Computed values

Compound & Symmetry & Case & Theory & Remark & Substitution energy [eV] \\
\hline
In2Al2N3Sb & Pm & Si substituting for N (site 3 of 6), 1 in 12 & GAM & doubtful: it includes the strain energy of another functional's geometry & 2.04 \\
ZnGeO3 & Pnma & Se substituting for Zn, 1 in 8 & LDA & doubtful: it includes the strain energy of another functional's geometry & 4.94 \\
Ba2Au5Ag5 & Pmmm & Cs substituting for Ba (next to 12 Ag and 6 Au), 1 in 4 & SevenNet-0 (machine-learned potential) & - & 1.82 \\
rhombohedral Ni$_3$C & - & F replacing C, 1 in 8 & HSE06 & doubtful: it includes the strain energy of another functional's geometry & 0.73 \\
Sr2SiS4 & P21/m & Te substituting for S (site 2 of 3), 1 in 16 & r2SCAN+D3(BJ) & - & 1.44 \\
NbRhCuIn & F-43m & Hf substituting for Nb, 1 in 8 & r2SCAN & - & -0.83 \\
ZrTiSe4 & P2/m & Ru substituting for Ti, 1 in 4 & r2SCAN & doubtful: it includes the strain energy of another functional's geometry & 3.57 \\
Zn$_3$Hf$_3$N & Fd-3m & B replacing N, 1 in 4 & HSE06 & - & 2.48 \\
BiSc$_4$S$_2$ & P2$_1$/m & Sn replacing Bi, 1 in 4 & PBEsol & - & 0.01 \\
Cd$_4$S$_3$Se & C2/m & Br replacing S (site 2 of 2), 1 in 12 & MS1 & doubtful: it includes the strain energy of another functional's geometry & -0.29 \\
D019 WCo3 & P63/mmc & Sb substituting for Co, 1 in 18 & optPBE-vdW & doubtful: it includes the strain energy of another functional's geometry & 2.12 \\
SnCdAg$_2$Se$_4$ & I-42m & Te replacing Se, 1 in 20 & PBEsol & - & 0.33 \\
CrBaS$_2$ & P4/nmm & Al replacing Cr, 1 in 8 & MACE-MPA-0 (machine-learned potential) & - & -0.63 \\
ZnPdHf$_2$Ge$_2$ & Pmc2$_1$ & Au replacing Zn, 1 in 4 & SOGGA & - & -0.36 \\
Sr3Fe2O7 & I4/mmm & H substituting for O (site 1 of 3), 1 in 28 & r2SCAN & - & 1.95 \\
In$_3$PAs$_2$ & P2$_1$ & Mg replacing In (site 2 of 3), 1 in 12 & PBEsol+D3 & doubtful: it includes the strain energy of another functional's geometry & -0.12 \\